Crystal	Space group	Case	Functional	Calculated bandgap energy [eV]
β-yttrium disilicate	-	-	r2SCAN	5.5
barium hydride	P4_2/mnm	start: HSE06	GW (G0W0@HSE06)	4.6